{"compound": "Au2AlFeO4", "space_group": "#166", "method": "HISS", "largest atomic spin magnetic moment [Bohr magnetons]": 4.210}